Simulation summary

compound, case, functional, remark, result
amorphous Ga2O3, "Ga atom (bonded to 4 O at 1.86 to 1.90 Å) (the higher in coupling of 2 such), defect-free, quenched sample 3", HSE06 on r2SCAN geometries, such values missed their lab check; a learned potential made the glass, C_Q (e²qQ/h) of ⁷¹Ga 19.4 MHz
InGaZnO4 in the amorphous phase, "Ga atom (bonded to 5 O at 1.86 to 2.14 Å), defect-free, melt-quenched sample 7", LAK on r2SCAN geometries, such values missed their lab check; a learned potential made the glass, C_Q (e²qQ/h) of ⁷¹Ga 19.8 MHz
"indium gallium oxide (amorphous, 1 In per 1 Ga)", "Ga atom (bonded to 4 O at 1.82 to 1.89 Å) (the higher in coupling of 2 such), defect-free, melt-quenched sample 1", r²SCAN, such values missed their lab check; a learned potential made the glass, C_Q (e²qQ/h) of ⁷¹Ga 13.5 MHz; EFG asymmetry parameter η 0.55
"In-Ga-Zn oxide (amorphous, 4:2:3 metal atomic ratio)", "Ga atom (bonded to 4 O; 3.18 Å from the defect) at an O vacancy holding one H (charge +1; as H on metal; the missing O was bonded to 2 In and 1 Ga; nearest metals Ga at 1.6 Å, In at 2.1 Å, In at 2.9 Å, In at 3.1 Å and Ga at 3.2 Å)", HSE06 on r2SCAN geometries, such values missed their lab check; a learned potential made the glass, C_Q (e²qQ/h) of ⁷¹Ga 15.3 MHz
amorphous In-Ga-Zn oxide (In:Ga:Zn = 2:1:1), "Ga atom (bonded to 4 O; 3.42 Å from the defect) at interstitial H (charge -1; as a hydroxyl; nearest metals In at 2.5 Å, Zn at 2.5 Å, In at 2.6 Å, In at 2.6 Å and Zn at 2.7 Å)", r²SCAN, "such values missed their lab check; a learned potential made the glass; metals trap two of the electrons, and in HSE06 such forms are almost never as stable as charge +1; the sign means little, as η is near 1", C_Q (e²qQ/h) of ⁷¹Ga 14.9 MHz; EFG asymmetry parameter η 1
"In-Ga-Zn oxide (amorphous, 1:3:2 metal atomic ratio)", "Ga atom (bonded to 4 O; 3.32 Å from the defect) at interstitial H (charge -1; as a hydroxyl; nearest metals Ga at 2.3 Å, Zn at 2.6 Å, Ga at 2.7 Å, Zn at 2.9 Å and Zn at 3.3 Å)", r²SCAN, "such values missed their lab check; a learned potential made the glass; metals trap two of the electrons, and in HSE06 such forms are almost never as stable as charge +1", C_Q (e²qQ/h) of ⁷¹Ga 11.9 MHz; EFG asymmetry parameter η 0.84
"indium gallium oxide (amorphous, 1 In per 5 Ga)", "Ga atom (bonded to 4 O at 1.84 to 1.90 Å), defect-free, melt-quenched sample 2", HSE06 on r2SCAN geometries, such values missed their lab check; a learned potential made the glass, C_Q (e²qQ/h) of ⁷¹Ga 15.2 MHz
"gallium zinc oxide (amorphous, 1 Ga per 1 Zn)", "Ga atom (bonded to 5 O at 1.86 to 1.97 Å), defect-free, melt-quenched sample 1", r²SCAN, such values missed their lab check; a learned potential made the glass, C_Q (e²qQ/h) of ⁷¹Ga 13.4 MHz; EFG asymmetry parameter η 0.49
"In-Ga-Zn oxide (amorphous, 1:4:1 metal atomic ratio)", "Ga atom (bonded to 4 O at 1.80 to 1.88 Å), defect-free, melt-quenched sample 1", HSE06 on r2SCAN geometries, such values missed their lab check; a learned potential made the glass, C_Q (e²qQ/h) of ⁷¹Ga -18.3 MHz
"In-Ga-Zn oxide (amorphous, 1:3:6 metal atomic ratio)", "Ga atom (bonded to 4 O at 1.83 to 1.89 Å), defect-free, melt-quenched sample 3", HSE06 on r2SCAN geometries, such values missed their lab check; a learned potential made the glass, C_Q (e²qQ/h) of ⁷¹Ga 16.6 MHz
"In-Ga-Zn oxide (amorphous, 1:1:2 metal atomic ratio)", "Ga atom (bonded to 4 O; 3.48 Å from the defect) at interstitial H (charge +1; as a hydroxyl; nearest metals Zn at 2.3 Å, Zn at 2.5 Å, Ga at 2.5 Å, In at 2.9 Å and Ga at 3.0 Å)", r²SCAN, such values missed their lab check; a learned potential made the glass, C_Q (e²qQ/h) of ⁷¹Ga 15.9 MHz; EFG asymmetry parameter η 0.50
amorphous In-Ga-Zn oxide (In:Ga:Zn = 3:1:2), "Ga atom (bonded to 4 O at 1.82 to 1.94 Å), defect-free, quenched sample 4", HSE06 on r2SCAN geometries, such values missed their lab check; a learned potential made the glass, C_Q (e²qQ/h) of ⁷¹Ga 20.8 MHz
amorphous In-Ga-Zn oxide (In:Ga:Zn = 1:2:1), "Ga atom (bonded to 4 O at 1.83 to 1.91 Å) (the lower in coupling of 2 such), defect-free, quenched sample 3", r2SCAN with semicore states, such values missed their lab check; a learned potential made the glass, C_Q (e²qQ/h) of ⁷¹Ga 20.7 MHz